crystal; symmetry; case; method; result; experiment
technetium dioxide (TcO2); Pbcn, #60; -; r2SCAN meta-GGA; formation energy -1.67 eV/atom; TcO2 (P21/c): formation enthalpy = -103.5 kcal/mol (298 K)
CeIrSi; Pnma; temperature: 1200; PET-OMat, by classical dynamics at 300 K; linear thermal expansion at 300 K in dynamics under a universal potential 16.3 10⁻⁶/K; -